Computed values

formula; symmetry; system; theory; C33 [GPa]; C44 [GPa]; maximum local spin moment [μB]; VRH Poisson's ratio; polycrystalline longitudinal sound velocity [km/s]; vt (polycrystal) [km/s]
hexagonal Hg3Ru2Y; No. 191; with the lattice vectors of YRu2Zn3; PBEsol; 561.5; 117.1; 0.000; 0.379; 5.526; 2.441